Simulation summary

| Formula | Case | Theory | Remark | Result |
|---|---|---|---|---|
| GaN (P63mc) with Zr on 1.39% of the Ga sites (6.1×10²⁰ cm⁻³) | periodic array of neutral dopants, at the undoped r2SCAN lattice, no spin-orbit coupling | LAK on r2SCAN geometries | the same calculation in HSE06 missed its lab check | theoretical change in E<sub>g</sub> on adding as many electrons to the undoped host in jellium -0.010 eV; blue shift of the absorption edge of the undoped host at the same electron concentration in jellium 1.041 eV; conductivity effective mass of the undoped host with an equal electron concentration in jellium 0.373 m₀; unscreened plasma energy E<sub>p</sub> of the undoped host with an equal conduction-electron density on a uniform positive background 1.50 eV |
| AlSb:Be (F-43m, [Be] = 1.1×10²¹ cm⁻³, 6.25% of the Al sublattice) | ordered neutral dopants, r2SCAN+rVV10 lattice parameters of the pristine host, spin-orbit coupling neglected | HSE06 on r2SCAN geometries | this method missed its lab check | theoretical host band gap change from the same number of free holes alone (jellium countercharge, no dopant atoms) 0.010 eV; m*<sub>h</sub>,opt of the undoped host at matched carrier density with jellium compensation 0.437 m₀; unscreened plasma energy E<sub>p</sub> of the host crystal with the same hole density compensated by jellium instead of dopant ions 1.84 eV |